Computed values

alpha′-FeCo, -0.8% uniaxial strain along [001] | rVV10 | mL (most magnetic element): 0.059 Bohr magnetons | strain energy: 0.399 meV atom⁻¹ | uniaxial stress (+ tensile, − compressive): -1.302 GPa
wurtzite manganese sulfide, at 1.5 GPa | DFT-PBEsol (remark: not the ground state) | mL (most magnetic element): 0.005 Bohr magnetons
MnTiMoCo (P4mm) | DFT-PBEsol | mL (most magnetic element): 0.001 Bohr magnetons
CuNi2 (P-3m1), +1.5% biaxial strain in the (0001) plane, other dimensions held | DFT-PBEsol | mL (most magnetic element): 0.041 Bohr magnetons | average in-plane stress (σxx + σyy)/2 (tensile > 0): 6.840 GPa
CoRh5 (P-3m1), +1% biaxial strain in the (0001) plane, other dimensions held | DFT (r2SCAN) (remark: doubtful) | mL (most magnetic element): 0.107 Bohr magnetons | strain energy: 5.234 meV atom⁻¹ | average in-plane stress (σxx + σyy)/2 (tensile > 0): 6.006 GPa
AlFeCo2 (Fm-3m), +2.4% biaxial strain in the (110) plane | DFT-PBEsol | mL (most magnetic element): 0.052 Bohr magnetons | strain energy: 15.64 meV atom⁻¹ | average in-plane stress (σxx + σyy)/2 (tensile > 0): 9.057 GPa
FePd2Ni (P4/mmm) | DFT-PBEsol | mL (most magnetic element): 0.069 Bohr magnetons | ν_VRH: 0.312 | longitudinal sound velocity vl (polycrystalline): 5.517 km/s | polycrystalline transverse sound velocity: 2.885 km/s | Debye characteristic temperature from elastic data: 409.3 K
Cu2AgFe (I-4m2) | DFT-PBEsol | mL (most magnetic element): 0.075 Bohr magnetons | VRH shear modulus G: 47.39 GPa | VRH Young's modulus: 128.8 GPa | elastic stiffness coefficient c11: 181.9 GPa | elastic stiffness coefficient c12: 138.1 GPa | elastic stiffness coefficient c13: 137.9 GPa
PdRu2Co (P4/mmm) | WC | mL (most magnetic element): 0.038 Bohr magnetons
Mn3Ge (Pm-3m), +3% uniaxial strain along [001] | DFT-PBEsol | mL (most magnetic element): 0.012 Bohr magnetons | strain energy: 2.555 meV atom⁻¹ | uniaxial stress (+ tensile, − compressive): 2.824 GPa
IrMnCaGe2 (I-4m2) | DFT (LDA) | mL (most magnetic element): 0.086 Bohr magnetons | ν_VRH: 0.294 | longitudinal sound velocity vl (polycrystalline): 4.880 km/s | polycrystalline transverse sound velocity: 2.638 km/s | Debye characteristic temperature from elastic data: 342.9 K
L12 Ni3Pt (Pm-3m), -1% biaxial strain in the (111) plane | WC | mL (most magnetic element): 0.023 Bohr magnetons
AlCoRuMo (Pmmm) | BEEF-vdW | mL (most magnetic element): 0.060 Bohr magnetons
Rh2CrCa (P4/mmm), at 12 GPa | DFT (r2SCAN) (remark: doubtful) | mL (most magnetic element): 0.013 Bohr magnetons
CoMn (Pm-3m), +3% uniaxial strain along [001] | DFT-PBEsol | mL (most magnetic element): 0.014 Bohr magnetons | strain energy: 6.472 meV atom⁻¹ | uniaxial stress (+ tensile, − compressive): 6.142 GPa
Al2CdMn (I4/mmm) | DFT (r2SCAN) (remark: not the ground state; doubtful) | mL (most magnetic element): 0.008 Bohr magnetons
SnZn2Co4Fe (P4/mmm) | DFT (r2SCAN) (remark: doubtful) | mL (most magnetic element): 0.047 Bohr magnetons
Fe3Ge (Pm-3m), -2% uniaxial strain along [001] | DFT-PBEsol | mL (most magnetic element): 0.051 Bohr magnetons | strain energy: 1.162 meV atom⁻¹ | uniaxial stress (+ tensile, − compressive): -1.550 GPa
Mn2Zr2CGe2 (I4/mmm) | DFT (r2SCAN) (remark: doubtful) | mL (most magnetic element): 0.001 Bohr magnetons
InFe3Mg2 (R-3m) | DFT (LDA) | mL (most magnetic element): 0.052 Bohr magnetons | ν_VRH: 0.291 | longitudinal sound velocity vl (polycrystalline): 5.259 km/s | polycrystalline transverse sound velocity: 2.855 km/s | Debye characteristic temperature from elastic data: 386.3 K
L12 GaFe3 (Pm-3m), -1.5% uniaxial strain along [111] | DFT-PBEsol | mL (most magnetic element): 0.058 Bohr magnetons | strain energy: 2.914 meV atom⁻¹ | uniaxial stress (+ tensile, − compressive): -5.032 GPa
CrFeIr2 (Pmmm), +3% biaxial strain in the (001) plane | DFT (r2SCAN) (remark: doubtful) | mL (most magnetic element): 0.085 Bohr magnetons | strain energy: 45.15 meV atom⁻¹ | average in-plane stress (σxx + σyy)/2 (tensile > 0): 14.14 GPa
NiIrCo2 (P4/mmm) | SOGGA11 | mL (most magnetic element): 0.098 Bohr magnetons
RhFe4Cr (F-43m), +1.5% biaxial strain in the (001) plane | DFT (r2SCAN) (remark: doubtful) | mL (most magnetic element): -0.036 Bohr magnetons | strain energy: 5.387 meV atom⁻¹ | average in-plane stress (σxx + σyy)/2 (tensile > 0): 4.242 GPa
Ni4PdMnFe2 (P4/mmm) | DFT (LDA) | mL (most magnetic element): 0.067 Bohr magnetons | ν_VRH: 0.289 | longitudinal sound velocity vl (polycrystalline): 5.969 km/s | polycrystalline transverse sound velocity: 3.254 km/s | Debye characteristic temperature from elastic data: 488.2 K